PET-OMat-S (machine-learned potential) predicts that Sn₂GeSiO₈ (space group I4̄) (biaxially strained by +1.5% in the (100) plane) has a ΔE vs. the undeformed cell of 2.227 meV per atom and a mean in-plane stress (negative in compression) of 2.065 GPa.

PET-OMAD-S (machine-learned potential) gives NaBiS₂ (space group R3̄m) (biaxially strained by -0.5% in the (0001) plane) a ΔE vs. the undeformed cell of 0.330 meV per atom and a mean in-plane stress (negative in compression) of -0.452 GPa.

PET-OMAD-S+D3(BJ) (machine-learned potential) gives CaZn₂P₂ (space group P3̄m1) (biaxially strained by +0.75% in the (112̄0) plane) a ΔE vs. the undeformed cell of 0.989 meV per atom and a mean in-plane stress (negative in compression) of 1.181 GPa.

MACE-MPA-0 (machine-learned potential) predicts that GeSi₅ (space group C2/m) (uniaxially strained by -1.5% along [010]) has a ΔE vs. the undeformed cell of 1.963 meV per atom and a uniaxial stress (tension positive) of -1.981 GPa.

PET-OMAD-S (machine-learned potential) gives ZrTi6N7 (space group C2/m) (+0.8% biaxial strain in the (001) plane) a ΔE vs. the undeformed cell of 1.759 meV per atom and a mean in-plane stress (negative in compression) of 3.622 GPa.

PET-MAD-S 1.6 (machine-learned potential) predicts that Ni₃In₂S₂ (space group R3̄m) (uniaxially strained by -1.5% along [0001]) has a ΔE vs. the undeformed cell of 1.501 meV per atom and a uniaxial stress (tension positive) of -1.957 GPa.

CHGNet 0.3.0 (machine-learned potential) gives orthorhombic PtSi (space group Pnma) ([001], [100] shear strain component = +4.5%) a ΔE vs. the undeformed cell of 2.985 meV per atom and a shear stress τ of 1.332 GPa.

RPBE predicts that alpha-GeTe (space group R3m) (+2.4% uniaxial strain along [0001]) has a ΔE vs. the undeformed cell of 0.661 meV per atom and a uniaxial stress (tension positive) of 0.423 GPa.